Relaxed structures from a DFT study of Se on Si's site at the perfect screw dislocation in Si (Fd-3m)

They can include metastable forms and reference structures, such as a clean host or a free molecule. Learned potentials proposed many of the starting structures, and made any amorphous part.

The defect in the dipole's cell (SeSi575, charge +2), relaxed in r2SCAN:
576
Lattice="20.3435 -18.8596 1.9249 19.8426 18.8596 -1.9245 0 0 15.3992" pbc="T T T"
Si 28.872 9.838 -0.92
Si 26.632 6.734 -0.677
Si 13.28 8.963 -0.697
Si 26.644 9.083 -0.696
Si 13.277 6.607 -0.626
Si 15.5 9.766 -0.558
Si 24.41 13.012 -0.563
Si 17.759 5.872 -0.455
Si 24.42 5.925 -0.493
Si 19.97 9.036 -0.487
Si 22.19 9.844 -0.518
Si 15.503 12.124 -0.54
Si 22.188 12.202 -0.481
Si 17.721 12.925 -0.457
Si 19.976 6.68 -0.435
Si 22.217 2.759 -0.282
Si 17.787 3.519 -0.311
Si 17.707 15.28 -0.342
Si 19.917 16.098 -0.31
Si 19.864 18.45 -0.075
Si 26.667 -0.38 0.042
Si 15.734 0.362 -0.024
Si 39.082 0.379 -0.026
Si 13.57 -0.454 0.052
Si 5.603 0.445 0.074
Si 30.831 3.734 0.139
Si 34.644 3.482 0.189
Si 5.492 2.788 0.347
Si 24.636 -3.512 0.402
Si 13.503 -2.812 0.364
Si 28.785 0.522 0.356
Si 26.857 -2.706 0.544
Si 7.723 3.51 0.602
Si 11.301 -6.017 0.732
Si 11.318 -3.699 0.65
Si 7.711 5.884 0.698
Si 29.136 -6.672 0.832
Si 9.925 6.652 1.047
Si 29.931 6.856 1.018
Si 9.922 9.016 0.965
Si 29.972 9.17 1.009
Si 9.045 -6.667 1.058
Si 31.351 -5.902 1.165
Si 31.333 -3.522 1.249
Si 12.157 9.76 1.181
Si 14.408 5.842 1.346
Si 27.71 6.04 1.262
Si 25.534 9.861 1.273
Si 25.54 12.223 1.317
Si 6.765 -2.66 1.38
Si 12.206 2.677 1.35
Si 27.54 3.717 1.399
Si 16.63 6.64 1.444
Si 23.309 6.71 1.44
Si 16.625 8.996 1.383
Si 23.31 9.066 1.394
Si 18.845 9.8 1.435
Si 14.37 12.921 1.358
Si 4.548 -3.485 1.497
Si 33.56 -2.786 1.465
Si 14.426 3.484 1.496
Si 21.094 5.9 1.501
Si 18.841 12.155 1.463
Si 21.058 12.963 1.464
Si 10.289 -0.549 1.602
Si 18.908 2.731 1.648
Si 25.421 2.788 1.617
Si 21.116 3.545 1.637
Si 21.036 15.317 1.588
Si 33.477 -0.42 1.721
Si 35.711 0.347 1.84
Si 23.319 -0.395 1.936
Si 2.207 0.415 1.888
Si 12.407 0.354 1.886
Si 18.986 0.381 1.913
Si 25.479 0.425 1.87
Si 16.78 -0.433 1.96
Si 6.683 -0.335 2.02
Si 19.181 -16.13 2.14
Si 21.386 -15.306 2.178
Si 21.269 -3.548 2.214
Si 16.831 -2.785 2.19
Si 35.639 2.684 2.166
Si 21.352 -12.952 2.321
Si 19.083 -6.705 2.34
Si 14.619 -3.585 2.295
Si 23.478 -2.735 2.263
Si 4.368 3.576 2.272
Si 16.89 -12.223 2.371
Si 23.57 -12.148 2.399
Si 16.873 -9.863 2.426
Si 23.563 -9.791 2.436
Si 19.096 -9.061 2.379
Si 14.631 -5.938 2.426
Si 21.301 -5.901 2.35
Si 14.663 -13.026 2.473
Si 25.784 -6.631 2.513
Si 10.155 -2.77 2.518
Si 12.397 -9.069 2.648
Si 25.783 -8.986 2.574
Si 12.415 -6.724 2.646
Si 28.025 -3.499 2.583
Si 8.82 2.869 2.648
Si 30.869 3.76 2.59
Si 28.02 -5.867 2.698
Si 8.716 0.565 2.927
Si 28.773 0.596 2.867
Si 31.076 6.06 2.862
Si 11.059 5.849 3.04
Si 28.853 9.904 2.989
Si 32.501 -6.747 3.088
Si 7.928 -5.855 3.057
Si 7.945 -3.489 3.159
Si 30.232 -2.767 3.2
Si 28.751 2.911 3.2
Si 11.066 3.482 3.183
Si 13.283 6.633 3.229
Si 26.617 6.755 3.232
Si 13.275 8.996 3.156
Si 26.635 9.109 3.196
Si 15.501 9.779 3.284
Si 22.188 9.837 3.332
Si 15.496 12.138 3.294
Si 24.407 13.001 3.279
Si 34.704 -3.573 3.388
Si 17.754 5.863 3.393
Si 24.406 5.943 3.378
Si 19.972 6.673 3.415
Si 19.968 9.029 3.361
Si 22.188 12.193 3.366
Si 17.717 12.934 3.388
Si 36.923 -2.789 3.511
Si 3.401 -2.72 3.476
Si 15.565 2.696 3.48
Si 17.781 3.508 3.539
Si 24.375 3.59 3.538
Si 17.701 15.29 3.499
Si 19.912 16.103 3.538
Si 22.191 2.763 3.608
Si 36.884 -0.436 3.729
Si 26.745 -0.338 3.746
Si 32.457 0.398 3.746
Si 3.252 -0.38 3.802
Si 15.607 0.355 3.836
Si 39.09 0.382 3.794
Si 19.848 18.454 3.788
Si 13.382 -0.458 3.935
Si 20.092 -0.408 3.87
Si 5.415 0.437 3.889
Si 22.279 0.412 3.85
Si 22.504 -16.096 4.079
Si 18.02 -15.341 4.077
Si 17.947 -3.571 4.131
Si 20.157 -2.759 4.111
Si 30.369 -0.547 4.119
Si 34.483 3.505 4.139
Si 24.626 -3.492 4.248
Si 13.491 -2.801 4.214
Si 32.238 2.736 4.206
Si 5.483 2.795 4.195
Si 18.014 -12.989 4.268
Si 24.689 -12.931 4.327
Si 20.234 -12.181 4.257
Si 20.219 -9.824 4.305
Si 22.442 -9.02 4.347
Si 15.753 -6.722 4.337
Si 22.433 -6.662 4.299
Si 17.971 -5.925 4.26
Si 15.754 -9.078 4.367
Si 24.655 -5.854 4.394
Si 26.845 -2.668 4.365
Si 13.514 -12.226 4.456
Si 26.911 -12.151 4.501
Si 13.533 -9.872 4.514
Si 26.908 -9.796 4.514
Si 11.258 -3.516 4.468
Si 7.665 3.686 4.486
Si 11.26 -5.887 4.574
Si 7.67 6.004 4.563
Si 29.142 -6.688 4.685
Si 29.137 -9.046 4.76
Si 29.963 6.761 4.84
Si 9.927 9.023 4.815
Si 9.922 6.665 4.891
Si 29.994 9.101 4.85
Si 9.032 -6.611 4.951
Si 31.394 -6.022 4.998
Si 31.403 -3.701 5.059
Si 27.764 5.927 5.108
Si 12.156 9.773 5.057
Si 25.513 9.891 5.138
Si 6.777 -2.695 5.204
Si 12.218 2.648 5.229
Si 27.728 3.553 5.234
Si 14.408 5.83 5.193
Si 16.626 8.993 5.224
Si 25.522 12.242 5.182
Si 14.381 12.905 5.213
Si 4.556 -3.502 5.335
Si 33.584 -2.796 5.312
Si 16.63 6.635 5.291
Si 23.298 6.718 5.305
Si 23.3 9.074 5.255
Si 18.848 9.799 5.282
Si 18.846 12.157 5.305
Si 21.065 12.967 5.31
Si 8.698 0.532 5.446
Si 25.523 2.792 5.447
Si 14.437 3.468 5.352
Si 21.085 5.906 5.359
Si 21.049 15.323 5.428
Si 18.892 2.734 5.51
Si 21.096 3.552 5.511
Si 33.658 -0.426 5.572
Si 6.579 -0.371 5.724
Si 18.965 0.382 5.745
Si 25.666 0.445 5.689
Si 35.83 0.362 5.7
Si 16.777 -0.436 5.766
Si 23.447 -0.378 5.78
Si 2.209 0.413 5.781
Si 12.304 0.324 5.882
Si 19.156 -16.129 5.97
Si 21.373 -15.314 6.014
Si 16.823 -2.786 6.032
Si 35.659 2.702 5.996
Si 14.614 -3.591 6.141
Si 21.282 -3.534 6.069
Si 23.498 -2.72 6.121
Si 4.366 3.574 6.12
Si 21.357 -12.96 6.168
Si 16.882 -12.207 6.214
Si 23.575 -12.156 6.249
Si 19.098 -9.05 6.231
Si 19.09 -6.695 6.194
Si 21.309 -5.889 6.202
Si 14.66 -13.005 6.318
Si 16.875 -9.85 6.275
Si 23.563 -9.8 6.285
Si 14.631 -5.945 6.268
Si 25.79 -9.019 6.417
Si 12.406 -6.719 6.448
Si 25.781 -6.657 6.355
Si 28 -3.507 6.401
Si 8.829 2.754 6.352
Si 31.095 3.5 6.372
Si 12.399 -9.074 6.467
Si 28.006 -5.873 6.538
Si 10.163 -2.879 6.516
Si 30.354 -0.584 6.631
Si 31.131 5.862 6.623
Si 10.269 -0.574 6.786
Si 28.875 9.844 6.83
Si 7.906 -5.837 6.942
Si 30.251 -2.891 6.905
Si 11.041 5.844 6.882
Si 32.5 -6.732 6.982
Si 11.033 3.477 7.003
Si 26.635 6.745 7.035
Si 13.281 8.962 7
Si 26.643 9.092 7.019
Si 7.913 -3.478 7.055
Si 28.91 2.773 7.116
Si 13.277 6.607 7.072
Si 15.504 9.758 7.13
Si 15.51 12.111 7.137
Si 24.406 13.015 7.148
Si 34.719 -3.6 7.224
Si 17.758 5.875 7.249
Si 24.426 5.933 7.22
Si 19.967 9.038 7.217
Si 22.187 9.847 7.192
Si 22.185 12.205 7.224
Si 17.725 12.921 7.234
Si 3.422 -2.722 7.317
Si 15.577 2.704 7.345
Si 19.975 6.682 7.275
Si 17.717 15.275 7.341
Si 36.929 -2.796 7.365
Si 22.232 2.765 7.448
Si 17.785 3.521 7.403
Si 24.443 3.579 7.375
Si 19.925 16.096 7.381
Si 32.405 0.314 7.464
Si 36.9 -0.446 7.602
Si 19.877 18.447 7.606
Si 3.386 -0.378 7.657
Si 20.077 -0.406 7.7
Si 26.659 -0.373 7.722
Si 15.735 0.362 7.68
Si 22.283 0.412 7.659
Si 39.084 0.382 7.66
Si 13.571 -0.453 7.755
Si 5.609 0.439 7.77
Si 22.498 -16.093 7.924
Si 18.032 -15.335 7.923
Si 17.94 -3.566 7.978
Si 20.151 -2.756 7.957
Si 28.782 0.537 7.973
Si 5.497 2.784 8.038
Si 34.539 3.481 7.994
Si 18.015 -12.984 8.105
Si 20.233 -12.178 8.099
Si 22.434 -6.665 8.148
Si 17.964 -5.922 8.109
Si 24.639 -3.508 8.099
Si 13.504 -2.812 8.067
Si 32.333 2.63 8.116
Si 24.691 -12.932 8.185
Si 20.221 -9.824 8.151
Si 15.75 -9.081 8.218
Si 22.443 -9.021 8.194
Si 15.744 -6.724 8.189
Si 24.658 -5.866 8.24
Si 26.861 -2.699 8.235
Si 13.518 -12.224 8.292
Si 7.725 3.508 8.296
Si 26.906 -12.131 8.399
Si 13.522 -9.86 8.362
Si 26.905 -9.781 8.391
Si 11.303 -6.016 8.439
Si 11.318 -3.698 8.355
Si 7.711 5.882 8.396
Si 29.139 -6.677 8.529
Si 29.141 -9.04 8.611
Si 30.024 6.639 8.644
Si 9.925 6.649 8.746
Si 9.921 9.011 8.664
Si 30.03 9.013 8.686
Si 9.049 -6.662 8.794
Si 31.357 -5.916 8.864
Si 31.354 -3.541 8.94
Si 27.765 6.006 8.937
Si 12.157 9.752 8.881
Si 27.797 3.689 9.026
Si 14.404 5.843 9.046
Si 25.539 9.857 8.987
Si 25.54 12.221 9.026
Si 14.39 12.867 9.05
Si 6.764 -2.661 9.094
Si 12.201 2.676 9.051
Si 16.625 6.644 9.145
Si 16.62 9 9.083
Si 23.313 9.066 9.103
Si 18.84 9.803 9.136
Si 4.544 -3.482 9.203
Si 33.601 -2.855 9.156
Si 14.418 3.485 9.198
Si 21.101 5.902 9.209
Si 23.319 6.709 9.153
Si 18.837 12.157 9.163
Si 21.052 12.967 9.166
Si 10.287 -0.549 9.307
Si 25.596 2.79 9.291
Si 21.032 15.32 9.289
Si 33.544 -0.512 9.35
Si 18.917 2.733 9.361
Si 21.131 3.546 9.358
Si 35.752 0.33 9.535
Si 23.337 -0.384 9.637
Si 2.218 0.415 9.579
Si 12.405 0.353 9.588
Si 18.987 0.383 9.619
Si 25.506 0.43 9.568
Si 16.781 -0.434 9.664
Si 6.681 -0.336 9.726
Si 19.183 -16.125 9.804
Si 35.747 2.679 9.803
Si 21.388 -15.303 9.86
Si 21.276 -3.542 9.913
Si 16.83 -2.787 9.892
Si 21.35 -12.95 10.017
Si 19.086 -6.701 10.039
Si 21.305 -5.896 10.049
Si 14.618 -3.592 9.997
Si 23.487 -2.727 9.961
Si 4.378 3.577 9.961
Si 16.887 -12.218 10.06
Si 23.569 -12.146 10.098
Si 16.875 -9.86 10.122
Si 23.564 -9.789 10.135
Si 19.097 -9.057 10.078
Si 14.63 -5.948 10.128
Si 14.665 -13.023 10.153
Si 25.788 -6.629 10.21
Si 10.153 -2.771 10.222
Si 31.172 3.444 10.202
Si 12.412 -9.093 10.342
Si 25.785 -8.984 10.273
Si 12.415 -6.743 10.346
Si 28.037 -3.497 10.273
Si 8.815 2.869 10.348
Si 28.027 -5.868 10.394
Si 28.799 0.55 10.494
Si 31.183 5.808 10.511
Si 8.714 0.565 10.631
Si 11.056 5.848 10.741
Si 28.905 9.791 10.673
Si 32.505 -6.758 10.788
Si 7.933 -5.865 10.781
Si 7.946 -3.493 10.875
Si 30.259 -2.788 10.889
Si 28.954 2.835 10.88
Si 11.06 3.482 10.883
Si 13.28 6.632 10.93
Si 26.668 6.712 10.922
Si 13.273 8.994 10.859
Si 26.662 9.07 10.889
Si 15.499 9.773 10.993
Si 22.183 9.839 11.033
Si 15.497 12.128 11.009
Si 24.402 13.003 10.981
Si 34.748 -3.651 11.06
Si 17.75 5.866 11.094
Si 24.445 5.925 11.074
Si 19.968 6.676 11.115
Si 19.964 9.032 11.062
Si 22.183 12.196 11.068
Si 17.716 12.929 11.094
Si 36.947 -2.815 11.204
Si 3.396 -2.717 11.179
Si 15.558 2.694 11.179
Si 17.771 3.51 11.237
Si 24.492 3.571 11.22
Si 17.703 15.283 11.209
Si 19.912 16.101 11.245
Si 22.267 2.763 11.3
Si 36.932 -0.462 11.406
Si 26.773 -0.35 11.436
Si 32.575 0.142 11.411
Si 3.249 -0.377 11.503
Si 15.603 0.352 11.536
Si 39.126 0.371 11.485
Si 19.851 18.45 11.498
Si 13.378 -0.463 11.635
Si 20.104 -0.406 11.571
Si 5.411 0.441 11.591
Si 22.296 0.412 11.552
Si 22.519 -16.095 11.758
Si 18.097 -15.338 11.767
Si 17.95 -3.573 11.831
Si 20.162 -2.758 11.81
Si 30.384 -0.552 11.798
Si 34.742 3.502 11.793
Si 24.633 -3.492 11.945
Si 13.488 -2.808 11.915
Si 5.477 2.798 11.895
Si 18.013 -12.988 11.959
Si 24.69 -12.931 12.023
Si 20.234 -12.178 11.956
Si 20.22 -9.822 12.004
Si 22.443 -9.018 12.046
Si 15.753 -6.731 12.039
Si 22.435 -6.66 11.998
Si 17.971 -5.929 11.96
Se 32.535 2.529 11.996
Si 13.545 -12.245 12.136
Si 15.756 -9.09 12.068
Si 24.659 -5.854 12.093
Si 26.855 -2.677 12.059
Si 26.911 -12.152 12.199
Si 13.537 -9.89 12.219
Si 26.907 -9.798 12.213
Si 11.257 -3.53 12.167
Si 7.661 3.686 12.187
Si 11.263 -5.907 12.271
Si 7.669 6.004 12.263
Si 29.139 -6.695 12.384
Si 29.136 -9.051 12.459
Si 9.925 9.023 12.517
Si 30.038 8.956 12.545
Si 9.057 -6.689 12.641
Si 30.044 6.553 12.559
Si 9.921 6.665 12.592
Si 31.391 -6.038 12.7
Si 31.4 -3.72 12.762
Si 27.799 5.878 12.814
Si 12.154 9.772 12.761
Si 25.523 9.876 12.82
Si 6.77 -2.687 12.905
Si 12.213 2.647 12.927
Si 27.885 3.515 12.95
Si 14.405 5.829 12.894
Si 16.623 8.995 12.934
Si 23.306 9.066 12.944
Si 25.527 12.23 12.869
Si 14.378 12.898 12.932
Si 4.551 -3.499 13.038
Si 33.625 -2.931 12.979
Si 14.43 3.467 13.05
Si 21.09 5.903 13.049
Si 16.626 6.637 12.994
Si 23.307 6.709 12.988
Si 18.844 9.801 12.984
Si 18.842 12.157 13.012
Si 21.061 12.969 13.013
Si 8.694 0.534 13.149
Si 21.044 15.325 13.136
Si 33.781 -0.606 13.235
Si 18.898 2.731 13.192
Si 25.629 2.775 13.152
Si 21.107 3.548 13.179
Si 6.573 -0.365 13.427
Si 35.898 0.319 13.384
Si 18.965 0.38 13.439
Si 25.701 0.43 13.393
Si 16.776 -0.44 13.463
Si 23.467 -0.379 13.479
Si 2.21 0.414 13.487
Si 19.229 -16.137 13.647
Si 12.301 0.323 13.58
Si 21.422 -15.312 13.706
Si 16.821 -2.791 13.731
Si 35.819 2.669 13.671
Si 14.611 -3.6 13.84
Si 21.286 -3.536 13.767
Si 23.505 -2.722 13.82
Si 4.368 3.576 13.827
Si 21.361 -12.958 13.866
Si 16.882 -12.228 13.922
Si 23.578 -12.154 13.948
Si 19.095 -9.059 13.932
Si 19.087 -6.701 13.893
Si 21.309 -5.893 13.901
Si 14.638 -13.019 14.033
Si 16.869 -9.864 13.98
Si 23.565 -9.799 13.984
Si 14.627 -5.957 13.968
Si 25.791 -9.019 14.117
Si 12.403 -6.738 14.149
Si 25.78 -6.658 14.055
Si 27.995 -3.51 14.101
Si 8.824 2.756 14.055
Si 12.401 -9.1 14.167
Si 28.004 -5.876 14.238
Si 10.163 -2.882 14.21
Si 30.324 -0.576 14.312
Si 10.267 -0.576 14.482
Si 7.911 -5.852 14.609
Si 30.243 -2.886 14.6
Si 11.04 5.844 14.583
Si 31.106 5.907 14.568
Si 32.496 -6.733 14.69
Si 7.914 -3.489 14.737
Si 11.031 3.477 14.705
Si 34.712 -3.607 14.962
Si 3.417 -2.719 15.02
Si 32.472 0.137 15.016
Si 15.578 2.703 15.036
Si 28.759 2.782 15.043
Si 24.424 3.569 15.032
Si 36.925 -2.803 15.075
Si 32.635 2.436 15.082
Si 36.899 -0.455 15.331
Si 22.282 0.407 15.349
Si 3.381 -0.376 15.365
Si 20.076 -0.41 15.393
Si 22.503 -16.093 15.637
Si 18.149 -15.335 15.602
Si 17.938 -3.57 15.676
Si 20.15 -2.76 15.654
Si 18.025 -12.988 15.812
Si 20.241 -12.177 15.801
Si 22.433 -6.666 15.848
Si 17.961 -5.927 15.808
Si 24.692 -12.929 15.886
Si 20.224 -9.824 15.852
Si 15.744 -9.09 15.923
Si 22.445 -9.021 15.894
Si 15.741 -6.73 15.89
Si 24.656 -5.869 15.941
Si 13.496 -12.239 16.038
Si 26.906 -12.129 16.099
Si 13.511 -9.866 16.072
Si 26.905 -9.779 16.092
Si 29.141 -9.036 16.312
